intermetallic La2Co in R-3m, No. 166 by r²SCAN -> n(La 5d) per atom summed over filled states 2.3, occupied La 5d band center relative to the Fermi level -1.57 eV, n(La 4f) per atom summed over filled states 0.2, occupied La 4f band center relative to the Fermi level -1.35 eV, n(Co 3d) per atom summed over filled states 8.0, occupied Co 3d band center relative to the Fermi level -1.57 eV
intermetallic Ca2MnIr3Ga4 in P-4m2, No. 115 by r²SCAN -> electronic density of states at the Fermi level N(EF) 0.46 per eV per atom
intermetallic Ti6SnBi in Pm-3, No. 200 by r²SCAN -> electronic density of states N(EF) with SO coupling 0.96 per eV per atom
Rb2NaAl2(PO4)3 in P2_1/c, No. 14 by r²SCAN -> electron band mass 0.51 mₑ